{"compound": "InGaZnO₄ (amorphous, low density, 4.75 g/cm³)", "system": "O atom (bonded to 2 In and 1 Zn; 3.75 Å from the defect) at an O vacancy holding one H (charge +1; as H on metal; the missing O was bonded to 1 Ga and 3 Zn; nearest metals Ga at 1.7 Å, Zn at 2.0 Å, Zn at 2.3 Å, Zn at 2.6 Å and Ga at 3.8 Å)", "method": "r²SCAN", "remark": "such values missed their lab check; a learned potential made the glass", "oxygen-17 quadrupolar coupling C_Q [MHz]": 4.90, "quadrupolar asymmetry parameter η_Q": 0.35}